Simulation summary

tetragonal CoGa2Pt9 (P4/mmm); r2SCAN with spin–orbit coupling; magnetocrystalline anisotropy energy per unit volume: 0.35 MJ/m³; magnetic anisotropy energy (MAE): 0.39 meV per magnetic atom; magnetic anisotropy field HK: 3.7 T; magnetic hardness parameter: 2.79; upper limit of the energy product: 11 kJ/m³
orthorhombic Fe5Si (Cmmm); r2SCAN with spin–orbit coupling; magnetocrystalline anisotropy energy per unit volume: 0.86 MJ/m³; magnetic anisotropy energy (MAE): 0.074 meV per magnetic atom; magnetic anisotropy field HK: 1.0 T; magnetic hardness parameter: 0.49; upper limit of the energy product: 876 kJ/m³
tetragonal AlMnRh2 (P4/mmm); r2SCAN with spin–orbit coupling; magnetocrystalline anisotropy energy per unit volume: -0.17 MJ/m³; magnetic anisotropy energy (MAE): -0.059 meV per magnetic atom
tetragonal Gd2O6Se (I-42m); r2SCAN with spin–orbit coupling; magnetocrystalline anisotropy energy per unit volume: -0.017 MJ/m³; magnetic anisotropy energy (MAE): -0.0069 meV per magnetic atom
tetragonal Cr2GaPt9 (P4/mmm); r2SCAN with spin–orbit coupling; magnetocrystalline anisotropy energy per unit volume: -0.99 MJ/m³; magnetic anisotropy energy (MAE): -0.55 meV per magnetic atom
tetragonal Co3Fe4Ir (P4/mmm); r2SCAN with spin–orbit coupling; magnetocrystalline anisotropy energy per unit volume: 0.10 MJ/m³; magnetic anisotropy energy (MAE): 0.0087 meV per magnetic atom
tetragonal Co5Fe2Ir (I4/mmm); r2SCAN with spin–orbit coupling; magnetocrystalline anisotropy energy per unit volume: 3.31 MJ/m³; magnetic anisotropy energy (MAE): 0.28 meV per magnetic atom; magnetic anisotropy field HK: 4.1 T; magnetic hardness parameter: 1.00; upper limit of the energy product: 818 kJ/m³
orthorhombic InNi9Y2 (Cmmm); r2SCAN with spin–orbit coupling; magnetocrystalline anisotropy energy per unit volume: 0.14 MJ/m³; magnetic anisotropy energy (MAE): 0.048 meV per magnetic atom
TiMnCo2Ir2Ga2 (P-4m2); r2SCAN with spin–orbit coupling; magnetocrystalline anisotropy energy per unit volume: 0.12 MJ/m³; magnetic anisotropy energy (MAE): 0.026 meV per magnetic atom
Fe2RuPt8 (C2/m); r2SCAN with spin–orbit coupling; magnetocrystalline anisotropy energy per unit volume: 0.67 MJ/m³; magnetic anisotropy energy (MAE): 0.23 meV per magnetic atom; magnetic anisotropy field HK: 2.1 T; magnetic hardness parameter: 1.11; upper limit of the energy product: 136 kJ/m³
tetragonal CuGa4Mn2 (I4/mmm); r2SCAN with spin–orbit coupling; magnetocrystalline anisotropy energy per unit volume: 0.26 MJ/m³; magnetic anisotropy energy (MAE): 0.087 meV per magnetic atom; magnetic anisotropy field HK: 0.98 T; magnetic hardness parameter: 0.85; upper limit of the energy product: 92 kJ/m³
MnSn2S4 (Imma); r2SCAN with spin–orbit coupling; magnetocrystalline anisotropy energy per unit volume: 0.044 MJ/m³; magnetic anisotropy energy (MAE): 0.044 meV per magnetic atom; magnetic anisotropy field HK: 0.35 T; magnetic hardness parameter: 0.75; upper limit of the energy product: 20 kJ/m³
orthorhombic CMn3Si (Cmcm); r2SCAN with spin–orbit coupling; magnetocrystalline anisotropy energy per unit volume: 0.17 MJ/m³; magnetic anisotropy energy (MAE): 0.019 meV per magnetic atom; magnetic anisotropy field HK: 0.26 T; magnetic hardness parameter: 0.29; upper limit of the energy product: 277 kJ/m³
TiNiSi-type CoGeMn; r2SCAN with spin–orbit coupling; magnetocrystalline anisotropy energy per unit volume: 0.044 MJ/m³; magnetic anisotropy energy (MAE): 0.0054 meV per magnetic atom; magnetic anisotropy field HK: 0.093 T; magnetic hardness parameter: 0.20; upper limit of the energy product: 82 kJ/m³
orthorhombic NiPt (Pmc2_1); r2SCAN with spin–orbit coupling; magnetocrystalline anisotropy energy per unit volume: 0.14 MJ/m³; magnetic anisotropy energy (MAE): 0.023 meV per magnetic atom
rhombohedral CdMn2O6Ti (R3); r2SCAN with spin–orbit coupling; magnetocrystalline anisotropy energy per unit volume: 0.015 MJ/m³; magnetic anisotropy energy (MAE): 0.0053 meV per magnetic atom